Computed values

Fe3ZnAl4 (P4/mmm), neutral Al-on-Fe antisite (site 1 of 3), 32-atom cell
functional: r2SCAN
remark: doubtful
average DOS within approximately ±0.4 eV of the Fermi level: 0.527 states/eV per atom
DOS spin polarization near E_F: -38.03 %
net μ_spin per cell: 14.03 Bohr magnetons
maximum site-projected spin moment: 2.381 Bohr magnetons

V3Ru4Zn (No. 166)
functional: HISS
calculated band gap: 0.00 eV